Calculated properties

compound & space group & method & r2SCAN-BTE phonon thermal conductivity at 300 K, maximised over all directions [W m⁻¹ K⁻¹] \\
\hline
Cs2CuNbTe4 & C2 & DFT-r2SCAN & 0.88 \\